{"formula": "RuCo6Rh2", "sg": "Immm", "xc": "MACE-MPA-0 (machine-learned potential)", "v_t (polycrystal) [km s⁻¹]": 3.288, "Debye temperature (elastic) [K]": 473.3}